Calculated properties

Q: What does optB88-vdW//r2SCAN+rVV10 give for the reaction OH* + Si(OH)(OtBu)3 → C12H27O4Si* + H2O (Si(OH)(OtBu)3 = tris(tert-butoxy)(hydroxy)silane) at a full inhibitor layer of (dimethylamino)trimethylsilane (bound by SiMe3(NMe2) + H* → SiC3H9* + C2H7N; 2.8 per nm²) on amorphous SiO2 with 4.1 OH per nm² (1.45 nm² cell) (remark: not checked against measurements; one patch of a glass that a learned potential made; the slab has a lower form)?
A: The ΔE‡ relative to the separated reactants is 1.80 eV, the activation barrier from the adsorbed state is 2.85 eV, the ETS(inhibited) − ETS(uninhibited), each at its best site is 2.14 eV and the ΔEr for non-interacting reactants going to non-interacting products is 1.62 eV.

Task: estimate the rev-vdW-DF2//r2SCAN+rVV10 result for the reaction O-[C3H9Si]* + HfCl4 → O-HfCl3* + [C3H9Si]Cl at a full inhibitor layer of (dimethylamino)trimethylsilane (bound by SiMe3(NMe2) + H* → SiC3H9* + C2H7N; 2.8 per nm²) on wurtzite-structure (B4) CoO(0001) with 5.7 bridging OH per nm², standing in for the native oxide of cobalt (A = 1.40 nm² per cell) (remark: not checked against measurements; this method nearly closes the oxide's gap).
Answer: ΔE‡ relative to the separated reactants 1.01 eV and activation barrier from the adsorbed state 1.30 eV

Q: What does transition-state theory on r2SCAN+rVV10 give for the reaction C6H9* + H2O → hexyne + OH* at a full inhibitor layer of 3-hexyne (bound by hexyne → C6H9* + ½ H2; 3.4 per nm²) on clean Co(0001) (lateral cell area 1.47 nm², under 10 Pa of gas) (remark: this method missed its lab check on layers' densities and losses; a higher saddle may lie on the way)?
A: The Arrhenius activation energy Ea with the adsorbed state as initial state, T = 250 °C is 0.70 eV, the log₁₀ of the Arrhenius prefactor for the surface reaction starting from the adsorbed state, in s⁻¹, at 250 °C is 10.1, the log10 of the forward rate constant from the adsorbed state (s⁻¹) at 250 °C is 3.3, the base-10 logarithm of the reverse rate coefficient in s⁻¹ at 250 °C is 3.2 and the lg of the reactive collision probability at the surface at 250 °C is -9.0.

Q: What does r2SCAN+rVV10 give for the reaction MoCl4* + H2 → MoHCl3* + HCl on disordered RuO2 layer on Ru(0001), with 3.8 OH per nm² (a model of ruthenium's native oxide), carrying the product of MoCl5 → MoCl4* + Cl* (1.57 nm² cell) (remark: one patch of a glass that a learned potential made; the precursor's own reaction is doubtful)?
A: The Mo–H bond length of the newly formed bond in the product is 1.70 angstrom.

Task: estimate the transition-state theory on HSE06-D3(BJ)//r2SCAN+rVV10 result for the reaction Mo(NtBu)2(NMe2)* + H2 → MoH(NtBu)(NHtBu)(NMe2)* on Cu2O(100) with 5.6 bridging OH per nm² (a model of copper's native oxide), carrying the product of O-H* + Mo(NtBu)2(NMe2)2 → O-Mo(NtBu)2(NMe2)* + HNMe2 (lateral cell area 1.43 nm², under 10 Pa of gas) (remark: not checked against measurements; a higher saddle may lie on the way; the product can fall back, so it assumes a further step that takes 1 s; with estimated vibrations).
Answer: log10(net TOF / s⁻¹) at 150 °C, without competing reactions -16.0, log10(net TOF / s⁻¹) at 250 °C, without competing reactions -15.2, log10(net TOF / s⁻¹) at 350 °C, without competing reactions -14.6 and log10(net TOF / s⁻¹) at 450 °C, without competing reactions -14.2

Q: What does transition-state theory on rev-vdW-DF2//r2SCAN+rVV10 give for the reaction Hf(NMe2)4 → C8H23HfN4* + H* (by C-H scission; Hf(NMe2)4 = tetrakis(dimethylamido)hafnium) at a full inhibitor layer of (dimethylamino)trimethylsilane (bound by SiMe3(NMe2) → SiC5H14N* + ½ H2; 2.0 per nm²), less one molecule per cell, on clean Rh(111) (lateral cell area 0.99 nm², under 10 Pa of gas) (remark: not checked against measurements; assumes that the H is carried off; its electronic state is in doubt; r2SCAN+rVV10's magnetism here may be an artefact; with estimated vibrations)?
A: The log10(net TOF / s⁻¹) at 150 °C, without competing reactions is 1.3, the log10(net TOF / s⁻¹) at 250 °C, without competing reactions is -0.3 and the log10(net TOF / s⁻¹) at 350 °C, without competing reactions is -1.3.

Q: What does optB88-vdW//r2SCAN+rVV10 give for bis(cyclopentadienyl)ruthenium adsorbed on a-Si2N2O (NH2: 1.7 nm⁻², OH: 3.4 nm⁻², NH: 3.4 nm⁻²) (A = 1.18 nm² per cell) (remark: not checked against measurements; one patch of a glass that a learned potential made; the slab has a lower form)?
A: The E_ads of the molecule (negative = bound) is -0.90 eV.

Q: What does ωB97M-V//r2SCAN+rVV10 give for the reaction [C4H9S]* + Y(MeCp)3 → MeCp* + [C4H9S]Y(MeCp)2 (Y(MeCp)3 = tris(methylcyclopentadienyl)yttrium) at a full inhibitor layer of butanethiol (bound by BuSH + OH* → C4H9S* + H2O; 3.3 per nm²), less one molecule per cell, on amorphous HfO2 with 6.7 OH per nm² (1.19 nm² cell) (remark: not checked against measurements; one patch of a glass that a learned potential made; the separated products may be too high)?
A: The ΔEr for non-interacting reactants going to non-interacting products is 1.90 eV.

Task: estimate the transition-state theory on optB88-vdW//r2SCAN+rVV10 result for the reaction HfCp(NMe2)3 → C11H22HfN3* + H* (by C-H scission; HfCp(NMe2)3 = (cyclopentadienyl)tris(dimethylamido)hafnium) at a full inhibitor layer of benzenethiol (bound by PhSH → C6H5S* + ½ H2; 1.9 per nm²) on bare Ru(0001) (1.57 nm² cell, gas at 10 Pa) (remark: not checked against measurements; assumes that the H is carried off; the inhibitors move aside, over an unknown barrier; with estimated vibrations).
Answer: log10(net TOF / s⁻¹) at 150 °C, without competing reactions -8.4, log10(net TOF / s⁻¹) at 250 °C, without competing reactions -8.1 and log10(net TOF / s⁻¹) at 350 °C, without competing reactions -7.9

Task: estimate the transition-state theory on rev-vdW-DF2//r2SCAN+rVV10 result for the reaction CH3O3S* → CH3O2S* + O* at a full inhibitor layer of methanesulfonic acid (bound by MeSO3H → CH3SO3* + ½ H2; 5.4 per nm²) on clean Cu(111) (A = 1.48 nm² per cell) (remark: r2SCAN+rVV10 missed its lab check on layers' densities and losses; faster ways of decomposing weren't searched; other bonds change too; the initial surface has a lower form; the product can fall back, so it assumes a further step that takes 1 s; the products may lie far above their lowest places; with estimated vibrations).
Answer: log10(net TOF / s⁻¹) at 150 °C, without competing reactions -7.4, log10(net TOF / s⁻¹) at 250 °C, without competing reactions -6.0, log10(net TOF / s⁻¹) at 350 °C, without competing reactions -5.0 and log10(net TOF / s⁻¹) at 450 °C, without competing reactions -4.4

Task: estimate the rev-vdW-DF2//r2SCAN+rVV10 result for the reaction MoOF4 → MoF4* + O* at a full inhibitor layer of aniline (bound by aniline → C6H6N* + ½ H2; 2.7 per nm²), less one molecule per cell, on bare W(110) (1.48 nm² cell) (remark: not checked against measurements).
Answer: reaction energy to the adsorbed products, relative to the separated reactants -4.15 eV

Q: What does transition-state theory on rev-vdW-DF2//r2SCAN+rVV10 give for tetrakis(dimethylamido)hafnium adsorbed on H-capped germanium (100)-(2×1) surface, one H on each atom of the dimers (lateral cell area 1.28 nm², under 10 Pa of gas) (remark: not checked against measurements)?
A: The log10 of the equilibrium site occupancy (fraction of sites) by the intact molecule at 250 °C, neglecting reactions is -10.1.